DFT results

Q: What does TPSS give for a neutral Pt-on-Sn antisite in ScRuPtSn (I-4m2) (32-atom cell)?
A: The near-Fermi-level density of states (DOS, window half-width ≈ 0.4 eV) is 0.397 states/eV per atom.

Q: What does WC give for a substitutional hafnium impurity at the titanium site in Mo3Ti2Si3 (C2/c) (substituted fraction x = 1/8)?
A: The near-Fermi-level density of states (DOS, window half-width ≈ 0.4 eV) is 0.635 states/eV per atom.